First-principles data

initially bare tetragonal SrTiO3(001), TiO2-ended, after replacing 7.4 O per nm² by S, reaction O(surface) + 1/2 S2(g) → S(surface) + 1/2 O2(g), 1.21 nm² slab cell
functional: rev-vdW-DF2//r2SCAN+rVV10
remark: not checked against measurements; a rebuilt layer, which a real surface needn't reach
mean differential reaction energy over the range from zero to this coverage: 1.81 eV

H-passivated 4H-SiC(0001̄), one H on each outermost C, after 4.1 H per nm² have been taken up, reaction 1/2 H2(g) → H(surface), 0.98 nm² slab cell
functional: RPA@PBEsol//r2SCAN+rVV10
remark: r2SCAN+rVV10 missed its lab check on metals; a rebuilt layer, which a real surface needn't reach; on the hexagonally stacked one of this polytype's two terraces
mean differential reaction energy over the range from zero to this coverage: 0.41 eV

F-modified m-ZrO₂(001) with 7.5 nm⁻² bridge-bonded F, after 2:1 F-for-O substitution of 5.6 O nm⁻², reaction O(surface) + 2 HF(g) → 2 F(surface) + H2O(g), 1.07 nm² slab cell
functional: RPBE//r2SCAN+rVV10
remark: not checked against measurements
mean differential reaction energy over the range from zero to this coverage: -0.89 eV
incremental reaction energy, averaged from 3.7 per nm² up to this coverage: -0.32 eV

N-covered Nb(110) at a coverage of 3.3 N atoms/nm², starting from the clean surface, reaction 1/2 N2(g) → N(surface), 0.92 nm² slab cell
functional: rev-vdW-DF2//r2SCAN+rVV10
remark: r2SCAN+rVV10 missed its lab check
mean differential reaction energy over the range from zero to this coverage: -2.82 eV
incremental reaction energy, averaged from 1.1 per nm² up to this coverage: -2.79 eV